Computed values

CuSc5Se5S3 [Cm, no. 8] by DFT-HSE06 -> calculated band gap 1.93 eV